First-principles data

| Crystal | Symmetry | Functional | Result |
|---|---|---|---|
| HfSnSe4 | P2/m | HSE06+D3 | calculated band gap 0.00 eV |
| Li4ZnGa2 | Cmcm | r²SCAN | volume 14.7 Å³/atom |